Computed values

Task: estimate the DFT (r2SCAN) result for Ca₂Bi₂AlBO₈ (Cm, #8) (remark: doubtful: the cell and its end members may not have kept one structure).
Answer: energy of mixing from CaBiBO4 and CaBiAlO4 in the C2/m structure 20.18 meV/atom